compound	case	functional	strain energy [meV per atom]	mean in-plane stress (σxx + σyy)/2 (negative in compression) [N/m]
MoS2 (molybdenum disulfide)	sheet, +1.6% equibiaxial in-plane strain	DFT (PBEsol)	7.134	2.611